Simulation summary

We ran r²SCAN on MgPtAu [Cmcm] and found that its states at the Fermi level per eV per atom of its element (Pt 5d) is 0.30 and its states at the Fermi level per eV per atom of its element (Au 5d) is 0.078.

We ran r²SCAN on LaGaSnGe [Pmmm] and found that its states at the Fermi level per eV per atom of its element (La 5d) is 0.33, its states at the Fermi level per eV per atom of its element (La 4f) is 0.15, its states at the Fermi level per eV per atom of its element (Ga 4s) is 0.071, its states at the Fermi level per eV per atom of its element (Ga 4p) is 0.21, its states at the Fermi level per eV per atom of its element (Sn 5s) is 0.066 and its states at the Fermi level per eV per atom of its element (Sn 5p) is 0.33.

When LaPdSn4 [Cmcm] is calculated with r²SCAN, the states at the Fermi level per eV per atom of its element (La 5d) is 0.49, the states at the Fermi level per eV per atom of its element (La 4f) is 0.16, the states at the Fermi level per eV per atom of its element (Pd 4d) is 0.20, the states at the Fermi level per eV per atom of its element (Sn 5s) is 0.073 and the states at the Fermi level per eV per atom of its element (Sn 5p) is 0.38.

We ran r²SCAN on inverse Heusler Fe2NiSi and found that its states at the Fermi level per eV per atom of its element (Fe 3d) is 0.38, its states at the Fermi level per eV per atom of its element (Ni 3d) is 0.54 and its states at the Fermi level per eV per atom of its element (Si 3p) is 0.23.

When TlSb [C2/m] is calculated with r²SCAN+rVV10, the states at the Fermi level per eV per atom of its element (Tl 6s) is 0.049, the states at the Fermi level per eV per atom of its element (Tl 6p) is 0.18, the states at the Fermi level per eV per atom of its element (Sb 5s) is 0.027 and the states at the Fermi level per eV per atom of its element (Sb 5p) is 0.32.

We ran r²SCAN+rVV10 on Ni2AsTe2 [P63/mmc] and found that its states at the Fermi level per eV per atom of its element (Ni 3d) is 0.58, its states at the Fermi level per eV per atom of its element (As 4s) is 0.061, its states at the Fermi level per eV per atom of its element (As 4p) is 0.22, its states at the Fermi level per eV per atom of its element (Te 5s) is 0.012 and its states at the Fermi level per eV per atom of its element (Te 5p) is 0.65.

We ran r²SCAN on Sc6CuAs2 [P-62m] and found that its states at the Fermi level per eV per atom of its element (Sc 3d) is 0.69, its states at the Fermi level per eV per atom of its element (Cu 3d) is 0.097, its states at the Fermi level per eV per atom of its element (As 4s) is 0.007 and its states at the Fermi level per eV per atom of its element (As 4p) is 0.052.

When TlCuSnTe3 [P21/m] is calculated with r²SCAN+rVV10, the states at the Fermi level per eV per atom of its element (Te 5p) is 0.46.

When CaZn2Ge2 [C2/m] is calculated with r²SCAN, the states at the Fermi level per eV per atom of its element (Ca 3d) is 0.086, the states at the Fermi level per eV per atom of its element (Zn 3d) is 0.006, the states at the Fermi level per eV per atom of its element (Ge 4s) is 0.034 and the states at the Fermi level per eV per atom of its element (Ge 4p) is 0.12.

When Ti4AuIn [Cmmm] is calculated with r²SCAN, the states at the Fermi level per eV per atom of its element (Ti 3d) is 0.78, the states at the Fermi level per eV per atom of its element (Au 5d) is 0.077, the states at the Fermi level per eV per atom of its element (In 5s) is 0.014 and the states at the Fermi level per eV per atom of its element (In 5p) is 0.34.

When Mo2NiP3 [C2/m] is calculated with r²SCAN, the states at the Fermi level per eV per atom of its element (Mo 4d) is 0.74, the states at the Fermi level per eV per atom of its element (Ni 3d) is 0.49 and the states at the Fermi level per eV per atom of its element (P 3p) is 0.19.

We ran r²SCAN on ScHfRhPd [F-43m] and found that its states at the Fermi level per eV per atom of its element (Sc 3d) is 0.61, its states at the Fermi level per eV per atom of its element (Hf 5d) is 0.90, its states at the Fermi level per eV per atom of its element (Rh 4d) is 0.50 and its states at the Fermi level per eV per atom of its element (Pd 4d) is 0.28.

We ran r²SCAN on CaAg4Ga [F-43m] and found that its states at the Fermi level per eV per atom of its element (Ca 3d) is 0.31, its states at the Fermi level per eV per atom of its element (Ag 4d) is 0.045, its states at the Fermi level per eV per atom of its element (Ga 4s) is 0.066 and its states at the Fermi level per eV per atom of its element (Ga 4p) is 1.05.

When LaMnNiGe2 [I-4m2] is calculated with r²SCAN, the states at the Fermi level per eV per atom of its element (La 5d) is 0.34, the states at the Fermi level per eV per atom of its element (La 4f) is 0.066, the states at the Fermi level per eV per atom of its element (Mn 3d) is 0.30, the states at the Fermi level per eV per atom of its element (Ni 3d) is 0.49, the states at the Fermi level per eV per atom of its element (Ge 4s) is 0.024 and the states at the Fermi level per eV per atom of its element (Ge 4p) is 0.21.

When LaMg9Ga3 [C2/m] is calculated with r²SCAN, the states at the Fermi level per eV per atom of its element (La 5d) is 0.83, the states at the Fermi level per eV per atom of its element (La 4f) is 0.13, the states at the Fermi level per eV per atom of its element (Ga 4s) is 0.083 and the states at the Fermi level per eV per atom of its element (Ga 4p) is 0.33.

When Fe2Rh3Ir4 [C2/m] is calculated with r²SCAN, the states at the Fermi level per eV per atom of its element (Fe 3d) is 0.54, the states at the Fermi level per eV per atom of its element (Rh 4d) is 0.90 and the states at the Fermi level per eV per atom of its element (Ir 5d) is 0.96.